SnCdSSe, ultrathin sheet, in-plane ε<sub>xx</sub> = ε<sub>yy</sub> = -0.8%; LDA (remark: doubtful); electron affinity 4.09 eV
Ba<sub>2</sub>TiSnO<sub>6</sub> [Amm2], ε_[100] = +1.6%, uniaxial; PBEsol; theoretical smallest direct gap 2.499 eV